Calculations on hexagonal Sc3RhPd2Ga3 [P-62m, #189] with r2SCAN meta-GGA yield an ε″ (interband, 3 eV) of 15 and an ε″ (interband, 5 eV) of 8.1.
Calculations on rhombohedral La2NS [R-3m, #166] with r2SCAN meta-GGA yield an ε″ (interband, 0.5 eV) of 10, an ε″ (interband, 0.75 eV) of 22, an ε″ (interband, 1 eV) of 8.1, an ε″ (interband, 1.25 eV) of 3.9, an ε″ (interband, 1.5 eV) of 2.0 and an ε″ (interband, 2 eV) of 0.83.
Calculations on tetragonal La2Pt2In [P4/mbm, #127] with r2SCAN meta-GGA yield an ε″ (interband, 0.5 eV) of 85, an ε″ (interband, 0.75 eV) of 55, an ε″ (interband, 1 eV) of 31, an ε″ (interband, 1.25 eV) of 17, an ε″ (interband, 1.5 eV) of 16 and an ε″ (interband, 2 eV) of 14.
With r2SCAN meta-GGA, we obtain for orthorhombic Sr3Pd2Cu3 [Cmcm, #63] an ε″ (interband, 0.5 eV) of 48, an ε″ (interband, 0.75 eV) of 37, an ε″ (interband, 1 eV) of 25, an ε″ (interband, 1.25 eV) of 18, an ε″ (interband, 1.5 eV) of 14 and an ε″ (interband, 2 eV) of 11.
With r2SCAN meta-GGA, we obtain for tetragonal Ni6ZnGa [P4/mmm, #123] an ε″ (interband, 3 eV) of 8.9 and an ε″ (interband, 5 eV) of 7.1.
Calculations on cubic YRu4P12 [Im-3, #204] with r2SCAN meta-GGA yield an ε″ (interband, 0.5 eV) of 9.4, an ε″ (interband, 0.75 eV) of 13, an ε″ (interband, 1 eV) of 5.3, an ε″ (interband, 1.25 eV) of 4.9, an ε″ (interband, 1.5 eV) of 4.4 and an ε″ (interband, 2 eV) of 12.
Calculations on orthorhombic BaCu2Ga5 [Immm, #71] with r2SCAN meta-GGA yield an ε″ (interband, 3 eV) of 14 and an ε″ (interband, 5 eV) of 5.4.
Calculations on NiCd [Fd-3m] with r2SCAN meta-GGA yield an ε″ (interband, 3 eV) of 11 and an ε″ (interband, 5 eV) of 5.5.
Calculations on Y4Ir7Sn6 [Im-3m] with r2SCAN meta-GGA yield an ε″ (interband, 3 eV) of 21 and an ε″ (interband, 5 eV) of 9.4.
With r2SCAN meta-GGA, we obtain for Fe2Rh4GaAl [P4/mmm] an ε″ (interband, 0.5 eV) of 9.5, an ε″ (interband, 0.75 eV) of 14, an ε″ (interband, 1 eV) of 15, an ε″ (interband, 1.25 eV) of 15, an ε″ (interband, 1.5 eV) of 20 and an ε″ (interband, 2 eV) of 25.
With r2SCAN meta-GGA, we obtain for rhombohedral Sc2H4S [R-3m, #166] an ε″ (interband, 3 eV) of 4.5 and an ε″ (interband, 5 eV) of 8.8.
With r2SCAN meta-GGA, we obtain for ScNi3CuB [P6/mmm] an ε″ (interband, 3 eV) of 13 and an ε″ (interband, 5 eV) of 7.6.
With r2SCAN meta-GGA, we obtain for hexagonal YPdPtIn [P-6m2, #187] an ε″ (interband, 3 eV) of 9.5 and an ε″ (interband, 5 eV) of 8.4.
With r2SCAN meta-GGA, we obtain for orthorhombic Ca4Pd3Zn [Pmm2, #25] an ε″ (interband, 3 eV) of 6.3 and an ε″ (interband, 5 eV) of 4.1.
With r2SCAN meta-GGA, we obtain for tetragonal Ag2GeP2 [I-42d, #122] an ε″ (interband, 0.5 eV) of 0.11, an ε″ (interband, 0.75 eV) of 0.44, an ε″ (interband, 1 eV) of 0.61, an ε″ (interband, 1.25 eV) of 0.69, an ε″ (interband, 1.5 eV) of 0.94 and an ε″ (interband, 2 eV) of 3.3.
Calculations on orthorhombic NiCuGa6 [Cmmm, #65] with r2SCAN meta-GGA yield an ε″ (interband, 0.5 eV) of 62, an ε″ (interband, 0.75 eV) of 43, an ε″ (interband, 1 eV) of 31, an ε″ (interband, 1.25 eV) of 30, an ε″ (interband, 1.5 eV) of 31 and an ε″ (interband, 2 eV) of 36.
Calculations on Ti2AuZn [P4/mmm] with r2SCAN meta-GGA yield an ε″ (interband, 3 eV) of 13 and an ε″ (interband, 5 eV) of 6.7.
Calculations on tetragonal Sc4FeAu3 [P4/mmm, #123] with r2SCAN meta-GGA yield an ε″ (interband, 0.5 eV) of 56, an ε″ (interband, 0.75 eV) of 28, an ε″ (interband, 1 eV) of 17, an ε″ (interband, 1.25 eV) of 12, an ε″ (interband, 1.5 eV) of 14 and an ε″ (interband, 2 eV) of 7.1.
With r2SCAN meta-GGA, we obtain for tetragonal YPd5Ag2 [I4/mmm, #139] an ε″ (interband, 0.5 eV) of 23, an ε″ (interband, 0.75 eV) of 40, an ε″ (interband, 1 eV) of 49, an ε″ (interband, 1.25 eV) of 29, an ε″ (interband, 1.5 eV) of 25 and an ε″ (interband, 2 eV) of 21.
Calculations on cubic BaRh4Bi12 [Im-3, #204] with r2SCAN+rVV10 yield an ε″ (interband, 0.5 eV) of 36, an ε″ (interband, 0.75 eV) of 18, an ε″ (interband, 1 eV) of 37, an ε″ (interband, 1.25 eV) of 40, an ε″ (interband, 1.5 eV) of 41 and an ε″ (interband, 2 eV) of 32.
With r2SCAN meta-GGA, we obtain for monoclinic Sr3Ni2Ga3 [C2/m, #12] an ε″ (interband, 0.5 eV) of 66, an ε″ (interband, 0.75 eV) of 46, an ε″ (interband, 1 eV) of 28, an ε″ (interband, 1.25 eV) of 20, an ε″ (interband, 1.5 eV) of 14 and an ε″ (interband, 2 eV) of 11.
Calculations on hexagonal EuCuP [P6_3/mmc, #194] with r2SCAN meta-GGA yield an ε″ (interband, 0.5 eV) of 27, an ε″ (interband, 0.75 eV) of 12, an ε″ (interband, 1 eV) of 7.5, an ε″ (interband, 1.25 eV) of 4.0, an ε″ (interband, 1.5 eV) of 2.0 and an ε″ (interband, 2 eV) of 7.9.
Calculations on tetragonal TiTa2Al [P4/mmm, #123] with r2SCAN meta-GGA yield an ε″ (interband, 0.5 eV) of 49, an ε″ (interband, 0.75 eV) of 52, an ε″ (interband, 1 eV) of 45, an ε″ (interband, 1.25 eV) of 33, an ε″ (interband, 1.5 eV) of 31 and an ε″ (interband, 2 eV) of 27.
With r2SCAN meta-GGA, we obtain for rhombohedral Sc4Pd2PtAu [R-3m, #166] an ε″ (interband, 0.5 eV) of 73, an ε″ (interband, 0.75 eV) of 21, an ε″ (interband, 1 eV) of 12, an ε″ (interband, 1.25 eV) of 7.2, an ε″ (interband, 1.5 eV) of 6.7 and an ε″ (interband, 2 eV) of 5.3.